DFT results

| crystal | space group | theory | remark | excess enthalpy over a mechanical mixture of P4/mmm K2TaNbO6 and P4/mmm Na2TaNbO6 [meV per atom] |
|---|---|---|---|---|
| KNaTaNbO6 | Pmmm | PBEsol | doubtful: the cell and its end members may not have kept one structure | 0.904 |